Calculated properties

| Formula | System | Theory | Remark | Result |
|---|---|---|---|---|
| SiO2/4H-SiC(11-20) system with nitrogen incorporation | N atom (bonded to 1 H at 1.03 Å and 3 Si at 1.83 to 1.90 Å; bonded to the added H; 0.8 Å into the 4H-SiC from the interface) at interstitial H (charge +1; at the interface) in a stack | PBEsol ΔSCF on HSE06 geometries | atoms' shifts narrowly missed their lab check; one small model of the interface | binding-energy separation between the N 1s core level and the 4H-SiC VBM (calibrated with one measured line) 399.44 eV |
| cleavage of HCOOH* into COOH* and H* on the (111) face of rhodium predosed with 2.5 Me-amd per square nanometre | 1.57 nm² cell, Me-amd: N,N'-dimethylacetamidinate | harmonic transition-state theory on rev-vdW-DF2 | this method missed its lab check on clean surfaces' barriers; the barrier may be too high, as the path starts above the reactants' lowest state | log10(k_f/s⁻¹) at 200 °C 7.5; log10(k_f/s⁻¹) at 300 °C 8.2; log10(k_f/s⁻¹) at 400 °C 8.6; log10 k_b (s⁻¹ per site, unit coverages) at 300 °C 3.1 |
| H-transfer step from adsorbed CH2CCHCCH to the Ir(100) surface, CH2CCHCCH* → CHCCHCCH* + H* | - | optB88-vdW//rev-vdW-DF2 | not checked against measurements | ΔE_rxn (species adsorbed separately) 0.02 eV |
| surface reaction cyclo[C(CH3)CH2CH2CH2CH2](ads) → cyclo[C(CH3)CH2CH2CH2CH](ads) + H(ads) on ScSi(010) with Sc/Si termination (cell with c < a < b) | - | RPBE//rev-vdW-DF2 | - | E_a from the adsorbed reactant 0.74 eV |